Calculated properties

At the LDA+U level, cuprite (Cu2O) (uniaxial [001] strain of +0.75%) shows an energy difference ΔE with respect to the unstrained lattice of 0.027 meV/atom and an axial stress under uniaxial loading (tensile positive) of 0.124 GPa. According to RPBE, Zn5SSe3Te (Imm2) (biaxially strained by +0.8% in the (001) plane) has an energy difference ΔE with respect to the unstrained lattice of 0.646 meV/atom and a half-trace of the in-plane stress tensor (compression negative) of 0.502 GPa. According to EAM (force field), fcc Ag (uniaxial [110] strain of +3%) has an energy difference ΔE with respect to the unstrained lattice of 4.010 meV/atom and an axial stress under uniaxial loading (tensile positive) of 2.300 GPa. At the GGA-PBEsol level, YSc2In2N5 (Imm2) (+1.6% biaxial strain in (001), no Poisson relaxation) shows an energy difference ΔE with respect to the unstrained lattice of 8.711 meV/atom and a half-trace of the in-plane stress tensor (compression negative) of 6.816 GPa. According to CHGNet 0.3.0+D3(BJ) (machine-learned potential), Cs2Ni2Cl3I3 (Cm) (ε = +1% along [001], all other strain components zero) (remark: doubtful) has an energy difference ΔE with respect to the unstrained lattice of 0.309 meV/atom and an axial stress under uniaxial loading (tensile positive) of 0.311 GPa. At the SevenNet-0 (machine-learned potential) level, WMoO6 (P2_1/m) (-1.5% biaxial strain in (001), no Poisson relaxation) shows an energy difference ΔE with respect to the unstrained lattice of 7.139 meV/atom and a half-trace of the in-plane stress tensor (compression negative) of -5.530 GPa. According to PET-MAD-S 1.6 (machine-learned potential), hexagonal NiSe (P63/mmc) (+1% biaxial strain in the (11-20) plane) has an energy difference ΔE with respect to the unstrained lattice of 1.121 meV/atom and a half-trace of the in-plane stress tensor (compression negative) of 1.122 GPa. At the r²SCAN level, TaNbP2 (Imm2) (biaxially strained by +1.2% in the (010) plane) shows an energy difference ΔE with respect to the unstrained lattice of 4.413 meV/atom and a half-trace of the in-plane stress tensor (compression negative) of 3.974 GPa. At the PET-OMat-S+D3(BJ) (machine-learned potential) level, HfZrO4 (P-4m2) (ε = +1.6% along [110], all other strain components zero) shows an energy difference ΔE with respect to the unstrained lattice of 4.055 meV/atom and an axial stress under uniaxial loading (tensile positive) of 7.217 GPa. According to MACE-MPA-0 (machine-learned potential), Fe2PdNi (P4/mmm) (biaxially strained by +3% in the (001) plane) has an energy difference ΔE with respect to the unstrained lattice of 12.72 meV/atom and a half-trace of the in-plane stress tensor (compression negative) of 5.111 GPa. At the MACE-MPA-0 (machine-learned potential) level, Hf2ZrTiO8 (I-42m) (+3% biaxial strain in (001), no Poisson relaxation) shows an energy difference ΔE with respect to the unstrained lattice of 33.71 meV/atom and a half-trace of the in-plane stress tensor (compression negative) of 15.16 GPa. According to GGA-PBEsol, In2TeS (Fmmm) (-0.8% uniaxial strain along [001]) has an energy difference ΔE with respect to the unstrained lattice of 0.307 meV/atom and an axial stress under uniaxial loading (tensile positive) of -0.269 GPa. At the GGA-PBE level, CSi3 (R3m) (biaxially strained by +1.2% in the (0001) plane) (remark: doubtful) shows an energy difference ΔE with respect to the unstrained lattice of 1.287 meV/atom. According to GFN1-xTB (tight binding), SnPbGe2Si16 (Pm) (+4.5% biaxial strain in (001), no Poisson relaxation) has an energy difference ΔE with respect to the unstrained lattice of 39.53 meV/atom and a half-trace of the in-plane stress tensor (compression negative) of 5.152 GPa. At the GGA-PBEsol level, TiCo6Ge6 (P6/mmm) (biaxially strained by -3% in the (0001) plane) (remark: doubtful) shows an energy difference ΔE with respect to the unstrained lattice of 29.47 meV/atom. At the GGA-PBE level, W3MoO12 (Amm2) (uniaxial [010] strain of +1.2%) shows an energy difference ΔE with respect to the unstrained lattice of 1.265 meV/atom and an axial stress under uniaxial loading (tensile positive) of 2.460 GPa. According to GGA-PBE, PdNi3Si4 (Pm) (+2% biaxial strain in (100), no Poisson relaxation) (remark: doubtful) has an energy difference ΔE with respect to the unstrained lattice of 10.04 meV/atom. According to EAM (force field), eta2-AlCu (biaxially strained by +2.4% in the (001) plane) has an energy difference ΔE with respect to the unstrained lattice of 12.50 meV/atom and a half-trace of the in-plane stress tensor (compression negative) of 4.930 GPa. At the GGA-PBE level, Hg2Zn3SeTe4 (Imm2) (+3% biaxial strain in (001), no Poisson relaxation) (remark: doubtful) shows an energy difference ΔE with respect to the unstrained lattice of 15.40 meV/atom. According to GGA-PBE, HfSn3O8 (Pmmm) (shear strain of +2.25% between the [100] and [001] directions) has an energy difference ΔE with respect to the unstrained lattice of 1.736 meV/atom and a τ of 1.948 GPa. According to PET-OMAD-S (machine-learned potential), orthorhombic ZnGeN2 (Pna21) (+4.5% shear strain between [001] and [010]) has an energy difference ΔE with respect to the unstrained lattice of 5.907 meV/atom and a τ of 3.712 GPa. According to GGA-PBEsol, ScInO3 (R3c) (biaxially strained by -2.4% in the (0001) plane) (remark: doubtful) has an energy difference ΔE with respect to the unstrained lattice of 14.88 meV/atom. At the r²SCAN level, ScZnAlO4 (R3m) (+2% biaxial strain in (0001), no Poisson relaxation) shows an energy difference ΔE with respect to the unstrained lattice of 10.80 meV/atom and a half-trace of the in-plane stress tensor (compression negative) of 7.796 GPa. At the GGA-PBE level, SnGeSTe (Cm) (uniaxial [010] strain of -2%) shows an energy difference ΔE with respect to the unstrained lattice of 1.824 meV/atom and an axial stress under uniaxial loading (tensile positive) of -1.034 GPa.